Crystal	Space group	System	Functional	Remark	Result
pristine monoclinic ZrO2(-111)	-	etch step *Zr + *OH + HBr(g) → *Zr-Br + H2O(g) (HBr turning OH into H2O; once the site has reacted with 1 HBr), 1.33 nm^2 surface supercell	r²SCAN+rVV10	-	r(Zr-Br) at the TS, bond formed 3.12 Å; r(O-H) at the TS, bond formed 1.78 Å; interatomic Br-H distance in the activated complex (bond cleaved by the reaction) 1.47 Å; O-Zr interatomic distance at the saddle point, shorter of two bonds the reaction breaks 2.23 Å; O-Zr distance at the transition state, a bond that the reaction breaks, longer of two 2.28 Å; ω_imag at the TS, lower bound on its absolute value 64 1/cm
an extra La atom in amorphous Si2N2O	-	charge +2, Fermi level at mid-gap, mean over cells' lowest sites	HSE06 on r²SCAN geometries	not checked against measurements; a learned potential made the glass; charge or spin leaves the guest in some cells; the guest binds to a flaw of the glass in some cells; the glass settled further in some cells	solution energy relative to an isolated La atom -4.67 eV
amorphous In-Ga-Zn oxide (In:Ga:Zn = 1:2:1)	-	Ga atom (bonded to 4 O; 3.48 Å from the defect) at an O vacancy holding two H (charge 0; as two H on metals; the missing O was bonded to 1 In, 2 Ga and 1 Zn; nearest metals Zn at 1.9 Å, Ga at 2.0 Å, In at 2.2 Å, Ga at 3.0 Å and Ga at 3.2 Å)	r2SCAN	not checked against measurements; a learned potential made the glass; includes a lasting rearrangement of the glass; with the core hole its sign may differ	Ga 1s BE shift (initial state only) vs. mean Ga BE of the defect-free film -0.05 eV; Ga 1s BE shift (initial state only, same atom, defective minus pristine) -0.23 eV
trivalent silicon defect bonded to three oxygen atoms near the boundary between nitrided SiO2 and (110) silicon	-	6.1 Å into the amorphous SiO2 from interface 1, total charge 0, reaction: Si• + H2 → Si-H + H	r2SCAN	one path at one site in one model; the same calculation in HSE06 missed its lab check	relative energy of the initial state (zero: separated neutral dangling bond and H2 gas molecule) -0.02 eV; relative energy of the transition state (zero: separated neutral dangling bond and H2 gas molecule) 0.44 eV; final-state energy, EFS, with the bare neutral dangling bond and H2 in the gas phase as the energy zero 0.38 eV; total-energy change from separated reactants to separated products 0.45 eV
gas-phase ion-pair formation e⁻ + Rh(MeCp)(C2H4) → Rh(C2H4)⁺ + MeCp⁻ + e⁻	-	-	B2GP-PLYP-D3(BJ)//ωB97X-D3(BJ)	not checked against measurements	thermodynamic energy threshold E_thr at 0 K 9.09 eV
gaseous CuF(OH)	-	name: fluoro(hydroxo)copper	binary-encounter-Bethe (BEB) theory on Hartree-Fock orbitals with an ωB97M-V threshold	not checked against measurements; Hartree-Fock's electronic state may differ from DFT's	kiz (Maxwellian, Te = 2 eV) 4.3e-17 m³/s; kiz (Maxwellian, Te = 3 eV) 4.7e-16 m³/s; kiz (Maxwellian, Te = 5 eV) 4e-15 m³/s; kiz (Maxwellian, Te = 10 eV) 2.7e-14 m³/s
Li2CuAs	P63/mmc	r2SCAN structure	PBEsol	-	G/A (ballistic) across (0001) 0.0699 ×10¹⁵ S/m²; G/A (ballistic) across (10-10) 0.178 ×10¹⁵ S/m²; G/A (ballistic) across (11-20) 0.179 ×10¹⁵ S/m²; G/A (ballistic) across (10-11) 0.167 ×10¹⁵ S/m²
α-MoSi2	I4/mmm	averaged over orientations, single crystal with fully diffuse surfaces	RPBE + a Boltzmann size-effect model	not checked against measurements; its bulk resistivity comes from a calculation that missed its lab check	295 K resistivity of a square nanowire, 5 nm × 5 nm cross-section 134 uOhm cm; 295 K resistivity of a square nanowire, 10 nm × 10 nm cross-section 75.9 uOhm cm; 295 K resistivity of a square nanowire, 20 nm × 20 nm cross-section 46.4 uOhm cm; 295 K resistivity of a square nanowire, 50 nm × 50 nm cross-section 28.6 uOhm cm